Simulation summary

At the hybrid DFT (HSE06) level, Ge on Ga's site next to N on O's site in beta-Ga2O3 (C2/m) (charge +1, spin 1/2, on the Ga site with 4 O at a mean 1.84 Å and the O site with 3 Ga at a mean 1.87 Å, about C1 symmetry, nucleus: O with 3 Ga at 1.84 to 1.94 Å, 2.93 Å from the atom with the most spin) shows a smallest-magnitude principal value of the ¹⁷O hyperfine tensor of 0.37 MHz, an intermediate-magnitude principal value of the ¹⁷O hyperfine tensor of 0.38 MHz, a ¹⁷O principal hyperfine coupling constant (largest in magnitude) of -14.4 MHz and a core-polarization contribution to the ¹⁷O isotropic hyperfine coupling constant of 3.95 MHz.

According to RPBE ΔSCF on r2SCAN+rVV10 geometries, a surface Ta atom (bonded to 10 Ta, and to 2 Cl and W of the adsorbate; 0.1 Å above the adsorbate-free surface's top heavy atom) beside the adsorbed product of the step WCl4* → WCl3* + Cl* (earlier: WCl5 dissociates at its bond to Cl) on bare Ta(110) (coverage 0.81 per nm²) (remark: its lab check passed, but had no case like this; the product may have lower forms) has a Ta 4f7/2 binding energy (referenced to the Fermi level, calibrated to one measured line) of 22.34 eV and a XPS chemical shift of Ta 4f7/2 from the substrate component of 0.77 eV.

According to r2SCAN + harmonic transition-state theory, trivalent Si center back-bonded to two Si atoms and one O atom near the Si(001)/HfSiO4 interface (0.6 Å into the Si from interface 2, the lower (001) face of Si against HfSiO4, total charge 0, reaction: Si-F + H2O → Si-OH + HF) (remark: one path at one site in one model; only H's modes are counted, with one too many at the saddle; no tunnelling; not checked against measurements) has a hydrogen/deuterium rate ratio of the forward reaction at 125 °C of 2.3, a hydrogen/deuterium rate ratio of the forward reaction at 400 °C of 1.6, a k_r,H/k_r,D at 125 °C of 1.5 and a k_r,H/k_r,D at 400 °C of 1.2.

At the rev-vdW-DF2 level, the HCO adsorbate on the CoAl(110) slab with mixed Al–Co termination and a pre-existing adlayer of 3.3 Al(CH3) units per nm² (surface cell area 0.91 nm²) (remark: this method missed its lab check on clean surfaces) shows a formation energy E_f with respect to gaseous CH4, H2O and H2 of 0.83 eV and a change in adsorption energy relative to the clean surface (positive = weaker binding) of -0.02 eV.

At the hybrid DFT (HSE06) level, Sc on Hf's site next to Si on Hf's site in monoclinic HfO2 (P21/c) (charge -2, spin 1/2, about C1 symmetry, nucleus: Si with 3 O at 1.66 to 1.68 Å, part of the defect and with the most spin) (remark: the isotropic part lacks core polarization) shows a ²⁹Si Fermi contact term of -1630 MHz and an axial component b of the ²⁹Si hyperfine tensor (A∥ = a + 2b) of -61.2 MHz.

At the rev-vdW-DF2 level, the band of the Si-O stretch of OH bonded to Si and Zn (one mode per cell) at the reacting site before the step Zn-O-H* + HfCl4 → Zn-O-HfCl3* + HCl (earlier: ZnMe2 binds at O-H and loses Me as CH4, then H2O replaces the grafted group's Me with OH, releasing CH4) on α-cristobalite SiO2(101) surface with 4.9 single silanol groups per nm² (cell area 1.6 nm²) shows a mean bond distance of the stretching bonds of 1.672 Å.

According to detailed balance with unit sticking on optB88-vdW//rev-vdW-DF2, Al(N(CH3)2)2(Me-amd) adsorbed on Al/Rh-terminated RhAl(110) (Me-amd: N,N'-dimethylacetamidinate) (remark: the same calculation in rev-vdW-DF2 missed its lab check on binding energies) has a log₁₀ of the desorption rate coefficient in s⁻¹ at 300 °C of -0.2.

At the RPBE level, a single Mn adatom on Ni(111) under 1.5% of biaxial compression (remark: not checked against measurements) shows a lowest hopping diffusion barrier of 0.051 eV.

At the PBEsol on r2SCAN geometries level, vacancy-mediated migration of gallium in molybdenum monocarbide (P-6m2) (substituting for C, as a complex with a vacant C site) (remark: the same calculation in r2SCAN missed its lab check) shows an E_a for diffusion at constant c_v of 1.91 eV.

At the DFT (LDA) level, the polar Pca2₁ phase of HfO2 with 3.12 cat.% Be and compensating vacancies on 1.56% of O sites ((001)-oriented film at -2% biaxial strain, single Hf31BeO63 special quasirandom structure, lowest unconstrained polarization-switching path found for 32 formula units) (remark: not checked against measurements; the path passes a structure below both polar states) shows a polarisation switching barrier of 37.8 meV per formula unit.

At the r2SCAN+rVV10 level, the reaction Zr(OCH3)2* + 2 F* → Zr vacancy + ZrF2(OCH3)2(g) at a top Zr atom (originally bonded to 6 F; already out on the surface, 6.4 Å from its lattice site) on fluorinated (-111) facet of m-ZrO2 carrying 18.0 F per square nanometre (rebuilt surface geometry, in-plane cell area 1.33 nm²) (remark: not checked against measurements; includes a rearrangement of the surface; the surface has many rebuilt forms, and lower ones may exist; the surface is metastable, as it has a lower form) shows an etch product desorption energy of 3.37 eV.

At the hybrid DFT (HSE06) level, wz-ZnS with a cation-site Cd concentration of 4.17% (unstressed single-domain crystal, disorder represented by a single Zn46Cd2S48 quasirandom cell) (remark: not checked against measurements) shows a piezoelectric stress coefficient e33 of 0.17 C/m2, a piezoelectric stress coefficient e31 of -0.14 C/m2, a piezoelectric stress coefficient e15 of -0.10 C/m2 and an e31,eff of a substrate-clamped thin film of -0.19 C/m2.

At the HSE06 on r2SCAN+rVV10 geometries level, polar orthorhombic (Pca21) HfO2 with Sc on 6.25% of the cation sites and W on 3.12% of the cation sites (stress-free, one quasi-random Hf29Sc2WO64 cell, uniform polarization reversal with oxygen crossing the cation planes, through Pbcm) (remark: not checked against measurements) shows a polarisation switching barrier of 195.0 meV per formula unit.

According to r2SCAN+rVV10, layered hexagonal (held flat) GaN with Ca on 8.33% of the cation sites and Ti on 8.33% of the cation sites (clamped to the wurtzite phase's (0001) plane at +2% biaxial strain, one quasi-random Ga40Ca4Ti4N48 cell) (remark: not checked against measurements) has a relative energy with respect to the wurtzite film of 358.7 meV per formula unit.

At the ωB97M-V//r2SCAN+rVV10 level, the reaction YH2* + F* → Y vacancy + YH2F(g) at a top Y atom (originally bonded to 3 O and 3 F) on Y2O3(111) (bixbyite, Ia-3, fluorinated surface, 3.1 F/nm²) (1.94 nm² surface cell) (remark: not checked against measurements) shows an etch product desorption energy of 8.91 eV.

According to RPBE//rev-vdW-DF2, cyclo[CH2CH2CHCHCH2CHCHCH]* → cyclo[CCHCH2CH2CHCHCH2CH]* + H* on Pt(111) (remark: not checked against measurements) has a surface reaction energy ΔE, each adsorbate in its own cell of 0.16 eV.

According to r2SCAN+rVV10, polar orthorhombic (Pca21) Hf0.5Zr0.5O2 with N on 3.12% of the anion sites and compensating vacancies on 1.56% of the O sites ((111) film at -2% biaxial strain, one quasi-random Hf16Zr16O61N2 cell, uniform polarization reversal with the polar and spacer layers swapping roles) has a mean distance moved by the anions relative to the cations of 0.570 Å and an average effective charge carried by an anion during switching of -2.00 e.

According to r2SCAN+rVV10, CH4 on Co(0001) with every fcc hollow filled by H (molecularly adsorbed at 1.19 per nm²) has a shortest non-bonded adsorbate H to surface Co distance of 3.45 Å and a largest Δd(C-H) on adsorption of 0.002 Å.

According to DFT (r2SCAN), an O atom (bonded to 2 Ga and 1 Zn; 3.44 Å from the defect) at an O vacancy holding one H (charge -1; as H on metal; the missing O was bonded to 2 In and 1 Ga; nearest metals Zn at 1.6 Å, Ga at 1.7 Å, In at 2.3 Å, In at 2.5 Å and In at 3.7 Å) in amorphous In-Ga-Zn oxide (In:Ga:Zn = 1:2:1) (remark: not checked against measurements; a learned potential made the glass; metals trap two of the electrons, and in HSE06 such forms are almost never as stable as charge +1; without the cell's charged background, about 0.2 eV higher per unit of positive charge; with the core hole its sign may differ) has an initial-state O 1s core-level binding energy shift relative to the O average in the defect-free film of 0.13 eV and an O 1s binding energy shift in the initial-state approximation, relative to the same atom without the defect of -0.09 eV.

At the hybrid DFT (HSE06) level, zirconium-site vanadium in monoclinic zirconium dioxide (P21/c) (charge +2, spin 1/2, about C1 symmetry, nucleus: Zr with 7 O at 2.01 to 2.32 Å, 2.15 Å from the atom with the most spin) (remark: a lower, rearranged state exists) shows a site spin magnetisation (Voronoi-cell integration) of -0.013 electrons, a spin-up minus spin-down s occupation in the atom's PAW sphere of -0.002 electrons, a PAW-sphere p spin population of the atom of -0.001 electrons and an integrated d spin density inside the atomic PAW sphere of -0.010 electrons.

At the harmonic transition-state theory on RPBE//rev-vdW-DF2 level, the reaction Hf(HCl)Cp(NH)Cl* → HfCp(NH)Cl* + HCl* on Hf/N-terminated HfN(100) (remark: only an estimate, as no saddle converged; a reactant or product has no intact minimum) shows a log₁₀ of the forward rate constant k_f (s⁻¹) at 200 °C of 12.6, a log₁₀ of the forward rate constant k_f (s⁻¹) at 300 °C of 12.5 and a log₁₀ of the forward rate constant k_f (s⁻¹) at 400 °C of 12.5.

According to DFT-PBEsol, Mg diffusion along the Al(111)/Ti-terminated TiN(111) coincidence interface (13:12 heterointerface supercell, azimuthal angle 16.1°, misfit strain of -1.7% and -1.7% accommodated in TiN) (remark: the same calculation in r2SCAN missed its lab check; an idealized interface) has a migration barrier of the Mg_Al–V_Al complex in the [-101] direction of 0.72 eV and a migration barrier of the Mg_Al–V_Al complex in the [1-21] direction of 0.72 eV.

At the RPBE//rev-vdW-DF2 level, the reaction CHCHCCHCH* → CHCHCCHC* + H* on Al/Cu-terminated η2-CuAl(001) (axes b < c < a) (remark: not checked against measurements) shows a surface reaction energy ΔE, each adsorbate in its own cell of 1.19 eV.

At the r2SCAN on HSE06 geometries level, V_O-Ti_Mg in B1 magnesium oxide (charge 0, spin 1, about C4v symmetry, nucleus: Ti with 5 O at 2.14 to 2.27 Å, part of the defect and with the most spin) (remark: transition-metal guests' couplings missed their lab check; the orbital term is left out, and may be large; in a test radical the isotropic part was over 25% off the all-electron value) shows a ⁴⁷Ti anisotropic hyperfine coupling b (A∥ = a + 2b) of -7.09 MHz.

At the ωB97M-V/C-PCM//B3LYP-D4 with no outer waters level, the exchange reaction C2H4O2 + [WO2(C2H3O2)(OH)2(H2O)]⁻ ⇌ H2O + [WO2(C2H3O2)2(OH)(H2O)]⁻ in aq. solution (ligand, in any protonation state: acetate) (remark: not checked against measurements, and ωB97M-V/SMD's mean absolute error on binding constants is 9.3 log units) shows a common logarithm of the reaction equilibrium constant at 25 °C of -1.7.

At the RPBE level, Si segregated to the coincidence interface between Ir(111) and TiN(001) (A = 1.02 nm² per solute, coincidence lattice of 16:11 surface meshes, azimuthal rotation 4.3°, TiN strained by 3.6% and 0.3%) (remark: the same calculation in r2SCAN missed its lab check; an idealized interface, with no sites tried inside the TiN) shows a Δ(2γ_int) per solute atom in the Rice-Wang model, solute on the TiN fracture surface (negative = embrittling) of 1.71 eV.

At the DFT (r2SCAN) level, an O atom (bonded to 1 In and 2 Ga; 3.83 Å from the defect) at an O vacancy (charge 0; the missing O was bonded to 3 Ga; nearest metals Ga at 1.4 Å, Ga at 1.6 Å, Ga at 2.3 Å, In at 3.2 Å and In at 3.7 Å) in In-Ga-O in the amorphous phase (In:Ga at. ratio 1:2) (remark: not checked against measurements; a learned potential made the glass; includes a lasting rearrangement of the glass; with the core hole its sign may differ) shows an initial-state O 1s core-level binding energy shift relative to the O average in the defect-free film of -0.09 eV and an O 1s binding energy shift in the initial-state approximation, relative to the same atom without the defect of -0.04 eV.

At the PBEsol on r2SCAN+rVV10 geometries level, a free-standing (-111) film of 6 cation layers cut from monoclinic (P21/c) ZrO2 (bare, doped with 1 Sn for Zr per 44 Å² cell, dopants in the outermost cation layer) (remark: the same calculation in r2SCAN+rVV10 missed its lab check) shows a segregation energy from the film's middle (negative if favorable) of -0.347 eV per Sn.

At the ωB97M-V/SMD//B3LYP-D4 with no outer waters level, the aqueous conversion of [Fe(C4H5NO4)(H2O)3]⁺ (distorted octahedral, sextet, ligand bound by 1 amine N and 2 carboxyl O) to [Fe(C4H5NO4)(H2O)4]⁺ (capped trigonal prismatic, sextet, ligand bound by 1 amine N and 2 carboxyl O) (balanced by liquid water; ligand, in any protonation state: iminodiacetate) (remark: not checked against measurements) shows a standard Gibbs energy difference (products − reactants) at 25 °C of 23.0 kJ mol⁻¹.

At the HSE06 on r2SCAN geometries level, a Zn atom (bonded to 4 O; 2.82 Å from the defect) at interstitial H (charge -1; as H on metal; nearest metals Zn at 1.7 Å, Zn at 1.8 Å, Zn at 2.8 Å, Zn at 3.3 Å and Zn at 3.4 Å) in Ga-Zn-O in the amorphous phase (Ga:Zn at. ratio 1:5) (remark: such values missed their lab check; a learned potential made the glass; usually not the lowest form at this charge) shows a C_Q(⁶⁷Zn) of -35.1 MHz.

At the DFT (r2SCAN) level, Mg_Nb in niobium disilicide (P6222) shows a q_Bader(Mg) of 1.64 e, a μ(Mg) of 0 Bohr magnetons, a relaxation volume of 2.9 Å³, a nearest Mg–Si separation of 2.64 Å and a nearest Mg–Nb separation of 3.25 Å.

According to DFT (r2SCAN), an O atom (bonded to 3 Ga; 3.45 Å from the defect) at an O vacancy (charge +2; the missing O was bonded to 2 Ga and 1 Zn; nearest metals Ga at 1.8 Å, Zn at 2.3 Å, Ga at 2.4 Å, Ga at 3.1 Å and Ga at 3.1 Å) in Ga-Zn-O in the amorphous phase (Ga:Zn at. ratio 2:1) (remark: such values missed their lab check; a learned potential made the glass) has a C_Q (e²qQ/h) of ¹⁷O of 5.54 MHz and a η_Q of 0.45.